First-principles data

Task: estimate the DFT-HSE06 result for Si on La's site next to Y on La's site in hexagonal La2O3 (P-3m1) (charge 0, spin 1/2, about Cs symmetry, nucleus: La with 7 O at 2.35 to 2.75 Å, 6.64 Å from the atom with the most spin, mean of 2 alike) (remark: this charge is never the stable one; the isotropic part lacks core polarization).
Answer: principal ¹³⁹La hyperfine value (smallest in size) 13.1 MHz, principal ¹³⁹La hyperfine value (middle in size) 13.5 MHz and principal ¹³⁹La hyperfine value (largest in size) 14.0 MHz